Crystal	System	Theory	Remark	E(TS) − E(adsorbed reactants) [eV]
α-cristobalite SiO2(101) with 4.9 single silanols per nm²	etch step (*CH2)SiF2(CH3) + HF(g) + NH3(g) → *CH3 + NH3(g) + SiF3(CH3)(g) (HF breaking the last Si-C back bond, with NH3 as the proton's relay), 1.63 nm² cell	r²SCAN+rVV10	this method missed its lab check on barriers; a higher saddle may lie on the way; a lower adsorbed state, with the proton already passed, may exist; the saddle covers only a later part of the step	1.39